First-principles data

Calculations on MnNi4Si4Ge2 (space group C2, No. 5) with WC yield a DOS within ~0.4 eV of E_F of 0.410 states/eV per atom, a degree of spin polarisation around E_F of -13.50 % and a maximum spin magnetic moment on a single atom of 3.691 Bohr magnetons.

With r²SCAN+SOC, we obtain for VGeSb (space group P4/nmm) a DOS within ~0.2 eV of E_F of 0.271 states/eV per atom.

Calculations on irarsite (IrAsS) (space group P213, No. 198) with PBE0 yield a theoretical electronic band gap of 3.2 eV.

Calculations on a freestanding sheet of MgSb2F8 (space group C2/m, No. 12) (number of layers: 2) with SCAN yield an IP of 7.1 eV.